Computed values

[PET-OMAD-S (machine-learned potential)] barium magnesium platinum silicide BaMg2PtSi in I4mm: bulk modulus = 56 GPa
[PBEsol] half-Heusler ZrIrSb: bulk modulus = 164 GPa
[PBEsol] Zn-Mg-Al compound Zn2MgAl2 in I4/mmm: bulk modulus = 71 GPa
[PET-OMat-S (machine-learned potential)] BiSbIn2S6 in Pm: bulk modulus = 32 GPa
[PBEsol] Sc-Ru-Pt compound Sc3Ru2Pt in P4/mmm: bulk modulus = 158 GPa
[PET-MAD-S 1.6 (machine-learned potential)] Rb2SeCl4Br2 in I4/mmm: bulk modulus = 14 GPa
[PET-OMat-S (machine-learned potential)] CaSi2Al2 in P4/nmm: bulk modulus = 66 GPa
[SevenNet-l3i5 (machine-learned potential)] NaAgCdGeO4 in I-4: bulk modulus = 77 GPa
[r²SCAN] Fe2Sb2O7 in C2/m (remark: not the ground state): bulk modulus = 83 GPa
[HSE06] ordered Ba0.5Sr0.5PtGe3 in Amm2: bulk modulus = 87 GPa
[r²SCAN] Ba4BiP3O10 in P1: bulk modulus = 54 GPa
[PBEsol] ordered Rb0.5Li0.5HI2 in I222: bulk modulus = 10 GPa